First-principles data

Crystal, Symmetry, Case, Theory, Surface energy [J/m²]
Sc3IrGa2Al3, P-62m, "(10-10) surface, 11.5 Å film", PET-OMat-S (machine-learned potential), 1.45
Rb3Cd2Cl7, I4/mmm, "(001) surface, 13.1 Å film", DFT-LDA, 0.15